Calculated properties

At the r²SCAN level, an O atom (bonded to 2 In, 1 Ga and 1 Zn; 3.52 Å from the defect) at an O vacancy (charge 0; the missing O was bonded to 3 In and 1 Ga; nearest metals In at 1.5 Å, In at 2.1 Å, In at 2.4 Å, Ga at 2.8 Å and In at 3.7 Å) in melt-quenched amorphous InGaZnO4 (quench rate 270 K/ps) (remark: not checked against measurements; a learned potential made the glass; with the core hole its sign may differ) shows an O 1s binding energy shift in the initial-state approximation, relative to the O mean in the pristine film of -0.52 eV and an initial-state oxygen 1s core-electron binding energy minus that of the same atom without the defect of 0.04 eV.
According to r²SCAN, an O atom (bonded to 1 In, 2 Ga and 1 Zn; 3.94 Å from the defect) at interstitial H (charge -1; as a hydroxyl; nearest metals Zn at 2.5 Å, Zn at 2.5 Å, Zn at 2.5 Å, Ga at 3.2 Å and Ga at 3.2 Å) in amorphous mixed oxide of indium, gallium and zinc in the atomic proportions 1:2:1 (remark: not checked against measurements; a learned potential made the glass; metals trap two of the electrons, and in HSE06 such forms are almost never as stable as charge +1; includes a lasting rearrangement of the glass; without the cell's charged background, about 0.2 eV higher per unit of positive charge; with the core hole its sign may differ) has an O 1s binding energy shift in the initial-state approximation, relative to the O mean in the pristine film of 0.21 eV and an initial-state oxygen 1s core-electron binding energy minus that of the same atom without the defect of 0.60 eV.
According to r²SCAN, an O atom (bonded to 2 In and 1 Zn; 3.45 Å from the defect) at an O vacancy holding two H (charge +2; as one H on metal and a hydroxyl; the missing O was bonded to 1 In, 1 Ga and 2 Zn; nearest metals Ga at 1.8 Å, Zn at 2.1 Å, In at 2.5 Å, Zn at 2.9 Å and Zn at 3.5 Å) in amorphous In-Ga-Zn oxide (In:Ga:Zn = 4:2:3) (remark: not checked against measurements; a learned potential made the glass; without the cell's charged background, about 0.2 eV higher per unit of positive charge; with the core hole its sign may differ) has an O 1s binding energy shift in the initial-state approximation, relative to the O mean in the pristine film of -0.09 eV and an initial-state oxygen 1s core-electron binding energy minus that of the same atom without the defect of 0.09 eV.
At the r²SCAN level, an O atom (bonded to 3 In; 3.98 Å from the defect) at interstitial H (charge +1; as a hydroxyl; nearest metals In at 2.7 Å, In at 2.7 Å, In at 2.8 Å, In at 3.1 Å and In at 3.3 Å) in amorphous In2O3 (remark: not checked against measurements; a learned potential made the glass; includes a lasting rearrangement of the glass; without the cell's charged background, about 0.2 eV higher per unit of positive charge; with the core hole its sign may differ) shows an O 1s binding energy shift in the initial-state approximation, relative to the O mean in the pristine film of -0.21 eV and an initial-state oxygen 1s core-electron binding energy minus that of the same atom without the defect of -0.13 eV.
At the r²SCAN level, an O atom (bonded to 1 In and 3 Zn; 3.37 Å from the defect) at interstitial H (charge +1; as a hydroxyl; nearest metals Zn at 2.1 Å, Zn at 2.4 Å, In at 2.6 Å, In at 2.7 Å and Zn at 2.7 Å) in a-In-Zn-O (cation ratio In:Zn = 1:3) (remark: not checked against measurements; a learned potential made the glass; includes a lasting rearrangement of the glass; without the cell's charged background, about 0.2 eV higher per unit of positive charge; with the core hole its sign may differ) shows an O 1s binding energy shift in the initial-state approximation, relative to the O mean in the pristine film of 0.33 eV and an initial-state oxygen 1s core-electron binding energy minus that of the same atom without the defect of 0.47 eV.
At the r²SCAN level, an O atom (bonded to 2 In and 1 Ga; to 3 In and 1 Ga without the defect; 2.02 Å from the defect) at interstitial H (charge -1; as a hydroxyl; nearest metals In at 2.5 Å, In at 2.7 Å, In at 2.7 Å, In at 2.7 Å and In at 2.8 Å) in a-In-Ga-O (cation ratio In:Ga = 3:1) (remark: not checked against measurements; a learned potential made the glass; it may ionize in a larger cell; metals trap two of the electrons, and in HSE06 such forms are almost never as stable as charge +1; without the cell's charged background, about 0.2 eV higher per unit of positive charge; with the core hole its sign may differ) shows an O 1s binding energy shift in the initial-state approximation, relative to the O mean in the pristine film of 0.02 eV and an initial-state oxygen 1s core-electron binding energy minus that of the same atom without the defect of -0.21 eV.
At the r²SCAN level, an O atom (bonded to 1 Ga and 2 Zn; to 1 In, 1 Ga and 2 Zn without the defect; 3.94 Å from the defect) at an O vacancy (charge +2; the missing O was bonded to 1 In and 3 Zn; nearest metals Zn at 2.2 Å, In at 2.4 Å, Zn at 2.8 Å, Ga at 3.0 Å and Zn at 3.0 Å) in amorphous mixed oxide of indium, gallium and zinc in the atomic proportions 1:3:6 (remark: not checked against measurements; a learned potential made the glass; without the cell's charged background, about 0.2 eV higher per unit of positive charge; with the core hole its sign may differ) shows an O 1s binding energy shift in the initial-state approximation, relative to the O mean in the pristine film of -0.04 eV and an initial-state oxygen 1s core-electron binding energy minus that of the same atom without the defect of -0.07 eV.
According to r²SCAN, an O atom (bonded to 2 In and 1 Ga; 3.80 Å from the defect) at an O vacancy holding two H (charge +2; as one H on metal and a hydroxyl; the missing O was bonded to 1 In and 2 Ga; nearest metals Ga at 1.8 Å, Ga at 1.9 Å, In at 2.4 Å, Ga at 3.4 Å and In at 3.8 Å) in a-In-Ga-O (cation ratio In:Ga = 1:1) (remark: not checked against measurements; a learned potential made the glass; without the cell's charged background, about 0.2 eV higher per unit of positive charge; with the core hole its sign may differ) has an O 1s binding energy shift in the initial-state approximation, relative to the O mean in the pristine film of 0.31 eV and an initial-state oxygen 1s core-electron binding energy minus that of the same atom without the defect of 0.17 eV.
At the r²SCAN level, an O atom (bonded to 2 In, 1 Ga and 1 Zn; 4.00 Å from the defect) at an O vacancy (charge +2; the missing O was bonded to 2 In and 1 Ga; nearest metals In at 2.2 Å, Ga at 2.7 Å, Zn at 2.7 Å, In at 2.7 Å and Zn at 3.0 Å) in amorphous mixed oxide of indium, gallium and zinc in the atomic proportions 2:1:1 (remark: not checked against measurements; a learned potential made the glass; without the cell's charged background, about 0.2 eV higher per unit of positive charge; with the core hole its sign may differ) shows an O 1s binding energy shift in the initial-state approximation, relative to the O mean in the pristine film of -0.21 eV and an initial-state oxygen 1s core-electron binding energy minus that of the same atom without the defect of -0.07 eV.
According to r²SCAN, an O atom (bonded to 3 Ga; 3.98 Å from the defect) at an O vacancy (charge +2; the missing O was bonded to 3 Ga; nearest metals Ga at 2.2 Å, Ga at 2.3 Å, Ga at 2.7 Å, Ga at 3.3 Å and Ga at 3.8 Å) in amorphous Ga2O3 (remark: not checked against measurements; a learned potential made the glass; without the cell's charged background, about 0.2 eV higher per unit of positive charge; with the core hole its sign may differ) has an O 1s binding energy shift in the initial-state approximation, relative to the O mean in the pristine film of -0.22 eV and an initial-state oxygen 1s core-electron binding energy minus that of the same atom without the defect of 0.14 eV.
At the r²SCAN level, an O atom (bonded to 3 In and 1 Zn; 2.94 Å from the defect) at an O vacancy holding two H (charge +2; as one H on metal and a hydroxyl; the missing O was bonded to 2 In and 2 Zn; nearest metals Zn at 1.9 Å, In at 2.0 Å, In at 2.3 Å, Zn at 3.0 Å and Zn at 3.5 Å) in a-In-Zn-O (cation ratio In:Zn = 1:2) (remark: not checked against measurements; a learned potential made the glass; without the cell's charged background, about 0.2 eV higher per unit of positive charge; with the core hole its sign may differ) shows an O 1s binding energy shift in the initial-state approximation, relative to the O mean in the pristine film of 0.15 eV and an initial-state oxygen 1s core-electron binding energy minus that of the same atom without the defect of 0.23 eV.
At the r²SCAN level, an O atom (bonded to 1 In, 1 Ga and 1 Zn; 3.82 Å from the defect) at an O vacancy (charge 0; the missing O was bonded to 1 In and 2 Zn; nearest metals In at 1.2 Å, Zn at 2.3 Å, Zn at 2.4 Å, In at 3.0 Å and Zn at 3.1 Å) in amorphous mixed oxide of indium, gallium and zinc in the atomic proportions 2:1:3 (remark: not checked against measurements; a learned potential made the glass; includes a lasting rearrangement of the glass; with the core hole its sign may differ) shows an O 1s binding energy shift in the initial-state approximation, relative to the O mean in the pristine film of -0.10 eV and an initial-state oxygen 1s core-electron binding energy minus that of the same atom without the defect of 0.13 eV.
At the r²SCAN level, an O atom (bonded to 2 In, 1 Ga and 1 Zn; 3.32 Å from the defect) at an O vacancy (charge +2; the missing O was bonded to 4 In; nearest metals In at 1.8 Å, In at 2.2 Å, In at 2.2 Å, In at 2.8 Å and In at 3.6 Å) in amorphous mixed oxide of indium, gallium and zinc in the atomic proportions 5:1:6 (remark: not checked against measurements; a learned potential made the glass; includes a lasting rearrangement of the glass; without the cell's charged background, about 0.2 eV higher per unit of positive charge; with the core hole its sign may differ) shows an O 1s binding energy shift in the initial-state approximation, relative to the O mean in the pristine film of 0.06 eV and an initial-state oxygen 1s core-electron binding energy minus that of the same atom without the defect of -0.14 eV.
According to r²SCAN, an O vacancy holding one H (charge +1) in amorphous mixed oxide of indium, gallium and zinc in the atomic proportions 1:4:1 (remark: not checked against measurements; a learned potential made the glass; without the cell's charged background, about 0.2 eV higher per unit of positive charge; with the core hole its sign may differ; some sites include a lasting rearrangement of the glass) has an initial-state ΔE_B(O 1s) (mean for the defect's O neighbors within 4 Å, referenced to the same atoms in the defect-free cell, averaged over 6 sites) of 0.12 eV, an O 1s core-level shift ΔE_B in the initial-state approximation, averaged over all O within 4 Å of the defect and referenced to those atoms without the defect (lowest value among 6 sites) of -0.03 eV and a maximum over 6 defect sites of the mean initial-state O 1s core-level binding-energy shift of O atoms within 4 Å of the defect, relative to the same atoms without the defect of 0.22 eV.
At the r²SCAN level, an O atom (bonded to 3 In and 1 Zn; 3.78 Å from the defect) at an O vacancy (charge 0; the missing O was bonded to 2 In, 1 Ga and 1 Zn; nearest metals In at 1.5 Å, In at 1.7 Å, Ga at 2.3 Å, Zn at 2.9 Å and Ga at 3.4 Å) in amorphous In-Ga-Zn oxide (In:Ga:Zn = 3:1:2) (remark: not checked against measurements; a learned potential made the glass; includes a lasting rearrangement of the glass; with the core hole its sign may differ) shows an O 1s binding energy shift in the initial-state approximation, relative to the O mean in the pristine film of -0.02 eV and an initial-state oxygen 1s core-electron binding energy minus that of the same atom without the defect of -0.15 eV.
According to r²SCAN, an O atom (neighbours Zn at 1.94 Å (which has 4 O), In at 2.15 Å (4 O), In at 2.21 Å (5 O), In at 2.30 Å (5 O); 2.46 Å from the defect) at an O vacancy holding two H (charge 0; as two H on metals; the missing O was bonded to 3 In; nearest metals In at 1.7 Å, In at 2.3 Å, In at 2.3 Å, In at 3.1 Å and In at 3.6 Å) in amorphous mixed oxide of indium, gallium and zinc in the atomic proportions 10:1:1 (remark: not checked against measurements; a learned potential made the glass; with the core hole its sign may differ) has an O 1s binding energy shift in the initial-state approximation, relative to the O mean in the pristine film of 0.41 eV and an initial-state oxygen 1s core-electron binding energy minus that of the same atom without the defect of 0.35 eV.
At the r²SCAN level, an O atom (bonded to 3 In and 1 Zn; 2.54 Å from the defect) at an O vacancy (charge 0; the missing O was bonded to 4 In; nearest metals In at 1.6 Å, In at 2.0 Å, In at 2.2 Å, In at 2.6 Å and Ga at 3.7 Å) in amorphous mixed oxide of indium, gallium and zinc in the atomic proportions 4:1:1 (remark: not checked against measurements; a learned potential made the glass; it may ionize in a larger cell; with the core hole its sign may differ) shows an O 1s binding energy shift in the initial-state approximation, relative to the O mean in the pristine film of 0.13 eV and an initial-state oxygen 1s core-electron binding energy minus that of the same atom without the defect of 0.34 eV.
At the r²SCAN level, an O atom (bonded to 1 Ga and 3 Zn; to 1 Ga and 2 Zn without the defect; 2.70 Å from the defect) at an O vacancy holding one H (charge +1; as H on metal; the missing O was bonded to 1 In, 1 Ga and 1 Zn; nearest metals Zn at 1.7 Å, Ga at 2.0 Å, In at 2.6 Å, Ga at 3.1 Å and Ga at 3.2 Å) in amorphous mixed oxide of indium, gallium and zinc in the atomic proportions 1:3:2 (remark: not checked against measurements; a learned potential made the glass; without the cell's charged background, about 0.2 eV higher per unit of positive charge; with the core hole its sign may differ) shows an O 1s binding energy shift in the initial-state approximation, relative to the O mean in the pristine film of 0.73 eV and an initial-state oxygen 1s core-electron binding energy minus that of the same atom without the defect of 0.45 eV.
At the r²SCAN level, an O atom (bonded to 1 In and 3 Zn; 3.21 Å from the defect) at an O vacancy holding two H (charge 0; as two H on metals; the missing O was bonded to 1 In, 1 Ga and 2 Zn; nearest metals Zn at 2.0 Å, Zn at 2.0 Å, Ga at 2.5 Å, In at 2.8 Å and Zn at 3.1 Å) in amorphous mixed oxide of indium, gallium and zinc in the atomic proportions 2:1:2 (remark: not checked against measurements; a learned potential made the glass; includes a lasting rearrangement of the glass; with the core hole its sign may differ) shows an O 1s binding energy shift in the initial-state approximation, relative to the O mean in the pristine film of 0.50 eV and an initial-state oxygen 1s core-electron binding energy minus that of the same atom without the defect of 0.33 eV.
According to r²SCAN, an O atom (bonded to 4 In; 3.91 Å from the defect) at an O vacancy holding one H (charge -1; as H on metal; the missing O was bonded to 3 In and 1 Zn; nearest metals In at 1.7 Å, In at 2.3 Å, In at 2.5 Å, In at 2.5 Å and Zn at 3.5 Å) in a-In-Zn-O (cation ratio In:Zn = 1:1) (remark: not checked against measurements; a learned potential made the glass; it may ionize in a larger cell; metals trap two of the electrons, and in HSE06 such forms are almost never as stable as charge +1; without the cell's charged background, about 0.2 eV higher per unit of positive charge; with the core hole its sign may differ) has an O 1s binding energy shift in the initial-state approximation, relative to the O mean in the pristine film of 0.24 eV and an initial-state oxygen 1s core-electron binding energy minus that of the same atom without the defect of -0.01 eV.
According to r²SCAN, an O atom (bonded to 1 In, 1 Ga and 1 Zn; 3.83 Å from the defect) at interstitial H (charge -1; as H on metal; nearest metals In at 1.8 Å, In at 2.0 Å, In at 2.9 Å, Zn at 3.0 Å and Zn at 3.0 Å) in amorphous mixed oxide of indium, gallium and zinc in the atomic proportions 1:1:2 (remark: not checked against measurements; a learned potential made the glass; usually not the lowest form at this charge; includes a lasting rearrangement of the glass; without the cell's charged background, about 0.2 eV higher per unit of positive charge; with the core hole its sign may differ) has an O 1s binding energy shift in the initial-state approximation, relative to the O mean in the pristine film of -0.62 eV and an initial-state oxygen 1s core-electron binding energy minus that of the same atom without the defect of 0.10 eV.
According to r²SCAN, an O atom (neighbours Ga at 1.90 Å (which has 3 O), Zn at 2.00 Å (4 O), Zn at 2.00 Å (4 O), Zn at 2.03 Å (4 O); 2.86 Å from the defect) at an O vacancy holding one H (charge -1; as H on metal; the missing O was bonded to 1 Ga and 2 Zn; nearest metals Zn at 1.8 Å, Zn at 2.1 Å, Zn at 2.7 Å, Zn at 2.7 Å and Ga at 2.9 Å) in a-Ga-Zn-O (cation ratio Ga:Zn = 1:5) (remark: not checked against measurements; a learned potential made the glass; metals trap two of the electrons, and in HSE06 such forms are almost never as stable as charge +1; without the cell's charged background, about 0.2 eV higher per unit of positive charge; with the core hole its sign may differ) has an O 1s binding energy shift in the initial-state approximation, relative to the O mean in the pristine film of 0.04 eV and an initial-state oxygen 1s core-electron binding energy minus that of the same atom without the defect of -0.53 eV.
According to r²SCAN, an O atom (bonded to 2 Ga and 1 Zn; 1.94 Å from the defect) at an O vacancy (charge +2; the missing O was bonded to 1 In, 1 Ga and 2 Zn; nearest metals Ga at 2.0 Å, Zn at 2.1 Å, Zn at 2.6 Å, In at 2.7 Å and Zn at 3.2 Å) in amorphous mixed oxide of indium, gallium and zinc in the atomic proportions 1:1:4 (remark: not checked against measurements; a learned potential made the glass; includes a lasting rearrangement of the glass; without the cell's charged background, about 0.2 eV higher per unit of positive charge; with the core hole its sign may differ) has an O 1s binding energy shift in the initial-state approximation, relative to the O mean in the pristine film of 0.67 eV and an initial-state oxygen 1s core-electron binding energy minus that of the same atom without the defect of 0.66 eV.
At the r²SCAN level, an O atom (neighbours Zn at 1.94 Å (which has 4 O), Zn at 1.99 Å (4 O), Zn at 2.00 Å (4 O), Zn at 2.00 Å (4 O)) in a-Ga-Zn-O (cation ratio Ga:Zn = 1:2) (defect-free, quenched sample 2) (remark: not checked against measurements; a learned potential made the glass) shows an O 1s binding energy shift in the initial-state approximation, relative to the O mean in the pristine film of 0.12 eV.